Crystal; Method; Remark; Result
Pnnm FeP2(101) on Pm-3m SrTiO3(110), fit 2; r²SCAN+rVV10; -; "work of separation 1.15 J/m²; shortest distance across 1.68 Å; interface dipole 1.11 eV"
La10Si8O3 (10-10) [P6/mmm]/CaAl4O7 (100) [C2/c] junction; r²SCAN+rVV10; this method failed a lab check: work of separation; work of separation 1.24 J/m²
Pnma CaSnO3(001) on I-42d CuGaSe2(110), fit 2; r²SCAN+rVV10; -; "work of separation 1.12 J/m²; shortest distance across 1.90 Å; interface dipole -0.890 eV"
F-43m AlP(110) on Fm-3m NaI(110); r²SCAN+rVV10; -; "work of separation 0.329 J/m²; shortest distance across 2.71 Å; interface dipole 0.842 eV"
LaAsTe (001) [Pnma]/SiC (110) [F-43m] junction, lattice match 2; r²SCAN+rVV10; -; "work of separation 1.27 J/m²; shortest distance across 2.54 Å; interface dipole -0.933 eV"
P6322 BaAl2O4(0001) on R-3 MnTiO3(0001); r²SCAN+rVV10; -; "work of separation 2.62 J/m²; shortest distance across 2.10 Å; interface dipole 0.455 eV"
Pt (111) on baddeleyite-type ZrO2 (001); r²SCAN+rVV10; this method failed a lab check: a work of adhesion's change between two substrates; "work of separation 1.41 J/m²; work of adhesion (at most twice the metal's surface energy) 1.41 J/m²; contact angle 109 degrees"
MgMoN2 (0001) [P6_3/mmc]/MgBe2N2 (0001) [P-3m1] junction; r²SCAN+rVV10; -; "work of separation 1.54 J/m²; shortest distance across 1.82 Å; interface dipole 0.562 eV"